Simulation summary

Task: estimate the PBEsol at r2SCAN's lattice result for Ga on Mg's site next to interstitial H in MgO (Fm-3m) (charge 0, C3v symmetry).
Answer: H–Ga bond length at the defect 1.469 angstrom